| Crystal | Space group | Theory | Lowest q = 0 optical phonon frequency ν_opt (minus sign if imaginary) [1/cm] |
|---|---|---|---|
| Ti2PdNi3Al2 | P-4m2 | PET-OMat-S (machine-learned potential) | 56.47 |